Simulation summary

Sn substituting for one Ru atom at a depth of 3.0 Å in Ru(101̄0) was studied in rev-vdW-DF2, where its height h of Sn above the top atoms of the bare surface equals -3.01 angstrom, its Sn displacement from the ideal lattice site equals 0.01 angstrom, its nearest Sn–Ru separation equals 2.72 angstrom, its Bader effective charge of Sn equals 0.65 e and its maximum relaxation distance of any host atom equals 0.11 angstrom. Within rev-vdW-DF2, Sn_Ni in NiSi(010) (Ni/Si-terminated, site depth 5.0 Å) (lattice parameters b < a < c) is found to have a height h of Sn above the top atoms of the bare surface of -4.85 angstrom, a Sn displacement from the ideal lattice site of 0.14 angstrom, a nearest Sn–Si separation of 2.55 angstrom, a nearest Sn–Ni separation of 2.62 angstrom, a Bader effective charge of Sn of 0.30 e and a maximum relaxation distance of any host atom of 0.43 angstrom. Sn substituting for one Ti atom at a depth of 1.3 Å in Al-terminated γ-TiAl(110) (indices given with respect to the four-atom unit cell) was studied in rev-vdW-DF2, where its height h of Sn above the top atoms of the bare surface equals -0.74 angstrom, its Sn displacement from the ideal lattice site equals 0.57 angstrom, its nearest Sn–Ti separation equals 2.81 angstrom, its nearest Sn–Al separation equals 2.81 angstrom, its Bader effective charge of Sn equals -1.10 e and its maximum relaxation distance of any host atom equals 0.29 angstrom. Sn in place of one Al atom 4.1 Å below the Al/Co-terminated CoAl(110) surface was studied in rev-vdW-DF2, where its height h of Sn above the top atoms of the bare surface equals -4.08 angstrom, its Sn displacement from the ideal lattice site equals 0.04 angstrom, its nearest Sn–Co separation equals 2.50 angstrom, its nearest Sn–Al separation equals 2.88 angstrom, its Bader effective charge of Sn equals 0.16 e and its maximum relaxation distance of any host atom equals 0.10 angstrom. Within rev-vdW-DF2, substitutional Sn at the Ti site 1.8 Å below the Si-terminated C54-TiSi₂(111) surface (lattice constants ordered a < b < c, tin displaced from the site upon relaxation) (remark: the clean surface is partly reconstructed; metastable, as the impurity lies lower away from the site) is found to have a height h of Sn above the top atoms of the bare surface of -0.69 angstrom, a Sn displacement from the ideal lattice site of 1.08 angstrom, a nearest Sn–Si separation of 2.74 angstrom, a nearest Sn–Ti separation of 2.90 angstrom, a Bader effective charge of Sn of 0.21 e and a maximum relaxation distance of any host atom of 0.58 angstrom. Sn in place of one Pd atom 2.3 Å below the Pd(111) surface was studied in rev-vdW-DF2, where its height h of Sn above the top atoms of the bare surface equals -2.16 angstrom, its Sn displacement from the ideal lattice site equals 0.10 angstrom, its nearest Sn–Pd separation equals 2.75 angstrom, its Bader effective charge of Sn equals 0.97 e and its maximum relaxation distance of any host atom equals 0.08 angstrom. Within rev-vdW-DF2, Sn_Al in IrAl(110) (Al/Ir-terminated, site depth 2.2 Å) is found to have a height h of Sn above the top atoms of the bare surface of -2.16 angstrom, a Sn displacement from the ideal lattice site of 0.08 angstrom, a nearest Sn–Ir separation of 2.59 angstrom, a nearest Sn–Al separation of 3.01 angstrom, a Bader effective charge of Sn of 0.95 e and a maximum relaxation distance of any host atom of 0.16 angstrom. Within rev-vdW-DF2, one Sn atom filling a single Cu vacancy 3.5 Å beneath the Al-terminated (001) facet of CuAl₂ (θ) is found to have a height h of Sn above the top atoms of the bare surface of -3.18 angstrom, a Sn displacement from the ideal lattice site of 0.29 angstrom, a nearest Sn–Cu separation of 2.64 angstrom, a nearest Sn–Al separation of 2.75 angstrom, a Bader effective charge of Sn of -1.31 e and a maximum relaxation distance of any host atom of 0.54 angstrom.